First-principles data

| crystal | case | method | length of the breaking Ir–C bond [angstrom] | breaking-bond Ir-C MBO | length of the breaking H–I bond [angstrom] | breaking-bond H-I MBO | forming Ir–I bond length [angstrom] | forming-bond Ir-I Mayer BO |
|---|---|---|---|---|---|---|---|---|
| transition state of the gas-phase protolysis Ir(CH2CHCHCH2)Cp + HI → Ir(CH2CHCHCH2)I + CpH | on the singlet surface | ωB97X-D3(BJ) | 2.20 | 1.87 | 2.43 | 0.23 | 3.90 | 0.12 |